First-principles data

Formula; Symmetry; Method; G-modulus [GPa]; Young's modulus [GPa]; measured
Ca₃MgFe₂C₆O₁₈; #2; r²SCAN+U; 38; 101; -
Pt₂LaSi₂; #129; r2SCAN; 57; 151; -
Bi₃SbSe₆; #11; r²SCAN+rVV10; 10; 28; -
Nb₂Ta₃Ge₄; #14; r2SCAN; 70; 185; -
sillenite TiBi₁₂O₂₀; -; r2SCAN; 32; 81; -
Tb4RuGa12; Im-3m; r2SCAN; 51; 128; -
Nb₂Mn₂Mg₂O₉; #165; r2SCAN; 66; 173; -
AgHgS; C2/m; r2SCAN; 6; 17; -
rock-salt ytterbium monoxide; -; r2SCAN; 96; 231; -
C₆H₄SBr₂; #14; r²SCAN+rVV10; 7; 17; -
ZnGaAsS; R3m; r2SCAN; 42; 105; -
LiCu2Sn; P63/mmc; PBEsol; 49; 125; -
ordered GaTe₀.₂₅Se₀.₇₅; #186; r²SCAN+rVV10; 19; 47; -
Cd3TeSe2; Cc; r²SCAN+rVV10; 14; 39; -
Ba; Fm-3m; rev-vdW-DF2; 4.1; 10.7; "Ba (A2, Im-3m): Young's modulus = 12.8 GPa (298 K); Ba (bcc, Im-3m): shear modulus = 4.9 GPa"
MnLi₂Br₆; #148; r²SCAN+rVV10; 11; 27; -